{"compound": "diamond cubic Si", "space_group": "Fd-3m", "system": "Te on Si's site next to Te on Si's site, net spin 0 μB at charge +2 and 1 μB at charge +1", "method": "HSE06", "remark": "it has rearranged away from the named sites", "mass-weighted displacement ΔQ between the charge states (+2/+1) [amu^½ Å]": 1.04, "largest displacement of an atom between the charge states (+2/+1) [Å]": 0.08}
{"compound": "interstitial oxygen near the interface between amorphous HfO₂ and the underlying amorphous InGa₃Zn₂O₈", "system": "interface 1, 2.5 Å into a-HfO₂, bonds to 2 Hf + 1 O (q = +2) and to 3 Hf + 1 Zn (q = -2)", "method": "HSE06", "remark": "one site in one model; a metastable level; the defect moves or rebonds away from this site; its depth differs with its charge; this method missed its lab check; includes rebonding", "mass-weighted displacement ΔQ between the charge states (+2/+1) [amu^½ Å]": 20.7}
{"compound": "wurtzite AlN", "space_group": "P63mc", "system": "Hf on Al's site next to a vacancy of N, net spin 2 μB at charge 0 and 1 μB at charge -1", "method": "HISS", "mass-weighted displacement ΔQ between the charge states (0/-1) [amu^½ Å]": 1.27, "largest displacement of an atom between the charge states (0/-1) [Å]": 0.10}
{"compound": "β-Ga2O3", "space_group": "C2/m", "system": "F on O's site next to a vacancy of Ga, on the Ga site with 4 O neighbours at a mean 1.84 Å and the O site with 3 Ga neighbours at a mean 1.91 Å, net spin 2 μB at charge 0 and 1 μB at charge -1", "method": "DD-r²SCAN", "mass-weighted displacement ΔQ between the charge states (0/-1) [amu^½ Å]": 2.62, "largest displacement of an atom between the charge states (0/-1) [Å]": 0.23}
{"compound": "hexagonal GaN", "system": "(Mg_Ga–Be_Ga) defect complex, M_tot = 1 μ_B at q = -1, M_tot = 0 μ_B at q = -2", "method": "r²SCAN", "remark": "the pair isn't bound at some charges", "mass-weighted displacement ΔQ between the charge states (-1/-2) [amu^½ Å]": 0.74, "largest displacement of an atom between the charge states (-1/-2) [Å]": 0.07}
{"compound": "alpha-quartz SiO2", "space_group": "P3221", "system": "C on O's site next to F on O's site, net spin 1 μB at charge 0 and 0 μB at charge -1", "method": "HISS", "mass-weighted displacement ΔQ between the charge states (0/-1) [amu^½ Å]": 1.61, "largest displacement of an atom between the charge states (0/-1) [Å]": 0.10}
{"compound": "m-HfO₂", "system": "(Al_Hf–Al_Hf) defect complex, N↑ − N↓ equivalent to 1 μB at q = -1 and 0 μB at q = -2, higher-lying local minimum at q = -2", "method": "DD-r²SCAN", "remark": "one charge is never the lowest (negative U)", "mass-weighted displacement ΔQ between the charge states (-1/-2) [amu^½ Å]": 4.51, "largest displacement of an atom between the charge states (-1/-2) [Å]": 0.65}
{"compound": "4H-SiC", "system": "Al_C, C_k site, net magnetic moment 0 μB when the charge is +5 and 1 μB when it is +4", "method": "HSE06", "remark": "it has rearranged away from the named sites; an unsure charge correction", "mass-weighted displacement ΔQ between the charge states (+5/+4) [amu^½ Å]": 1.09, "largest displacement of an atom between the charge states (+5/+4) [Å]": 0.12}
{"compound": "zinc-blende ZnS", "space_group": "F4̄3m", "system": "Ni_Zn, M_tot = 2 μ_B at q = 0, M_tot = 1 μ_B at q = -1", "method": "r²SCAN", "mass-weighted displacement ΔQ between the charge states (0/-1) [amu^½ Å]": 1.96, "largest displacement of an atom between the charge states (0/-1) [Å]": 0.10}
{"compound": "near-interface H interstitial in GeO₂/Ge(001)", "system": "5.0 Å inside a-GeO₂ from interface 1, O coordination number 1 (q = +1) and 1 (q = -1)", "method": "HSE06", "remark": "one site in one model; a metastable level; includes a wider rearrangement of the stack; the H stays a proton, with its electrons on the stack's own atoms; not converged with the cell's size; this method missed its lab check", "mass-weighted displacement ΔQ between the charge states (0/-1) [amu^½ Å]": 10.7}
{"compound": "cubic In₂O₃", "system": "C_O, M_tot = 0 μ_B at q = +6, M_tot = 1 μ_B at q = +5", "method": "r²SCAN", "remark": "it has rearranged away from the named sites; one charge is never the lowest (negative U); an unsure charge correction", "mass-weighted displacement ΔQ between the charge states (+6/+5) [amu^½ Å]": 2.31, "largest displacement of an atom between the charge states (+6/+5) [Å]": 0.12}
{"compound": "interstitial oxygen near the interface between amorphous Al₂O₃ and the underlying amorphous InGaZn₄O₇", "system": "0.7 Å into the amorphous Al2O3 from interface 1, bonded to 1 Al + 3 Zn at charge +1, bonded to 1 Al + 1 Ga + 1 Zn at charge -2", "method": "HSE06", "remark": "one site in one model; a metastable level; the defect moves or rebonds away from this site; not converged with the cell's size; this method missed its lab check; includes rebonding", "mass-weighted displacement ΔQ between the charge states (0/-1) [amu^½ Å]": 8.6}
{"compound": "HfZrO4", "space_group": "Pc", "system": "Si on Hf's site, net spin 0 μB at charge 0 and 1 μB at charge -1, in a metastable form at charge -1", "method": "HISS", "remark": "it has rearranged away from the named sites", "mass-weighted displacement ΔQ between the charge states (0/-1) [amu^½ Å]": 1.69, "largest displacement of an atom between the charge states (0/-1) [Å]": 0.14}
{"compound": "interstitial oxygen near the interface between amorphous HfO₂ and the underlying amorphous InGaZn₄O₇", "system": "0.5 Å into the amorphous InGaZn4O7 from interface 1, bonded to 1 Ga + 1 In + 2 Zn at charge 0, bonded to 1 Ga + 1 In + 2 Zn at charge -2", "method": "HSE06", "remark": "one site in one model; a metastable level; the glass itself may hold the carrier; includes a wider rearrangement of the stack; the defect moves or rebonds away from this site; this method missed its lab check; includes rebonding", "mass-weighted displacement ΔQ between the charge states (0/-1) [amu^½ Å]": 6.5}
{"compound": "alpha-Al₂O₃", "system": "W_Al, M_tot = 1 μ_B at q = -2, M_tot = 0 μ_B at q = -3", "method": "DD-r²SCAN", "remark": "one charge is never the lowest (negative U); a lower state was found", "mass-weighted displacement ΔQ between the charge states (-2/-3) [amu^½ Å]": 4.70, "largest displacement of an atom between the charge states (-2/-3) [Å]": 0.64}
{"compound": "Al₂O₃/Ge(001) interface with a nearby oxygen vacancy", "system": "interface 1: Al₂O₃/top Ge(001) face, depth into amorphous Al₂O₃: 6.0 Å, site coordination: 3 Al", "method": "HSE06", "remark": "one site in one model; one charge is only metastable; includes a wider rearrangement of the stack; not converged with the cell's size; a lower structure may be missing; this method missed its lab check; includes rebonding", "mass-weighted displacement ΔQ between the charge states (+2/+1) [amu^½ Å]": 19.8}